Sn4AgAuPtCo (Cm) was studied in HSE, where its average DOS within approximately ±0.2 eV of the Fermi level equals 0.369 states/eV per atom.
Ni4Co2FeMn (Pmm2) was studied in optPBE-vdW, where its average DOS within approximately ±0.2 eV of the Fermi level equals 0.941 states/eV per atom, its spin polarization ratio near the Fermi energy equals -28.35 % and its largest on-site spin moment equals 3.171 μ_B.
TcAg2FCl5 (I4mm) was studied in r²SCAN, where its average DOS within approximately ±0.2 eV of the Fermi level equals 0.904 states/eV per atom.
W4Cr5 (P-3m1) was studied in OFR2, where its average DOS within approximately ±0.2 eV of the Fermi level equals 0.629 states/eV per atom.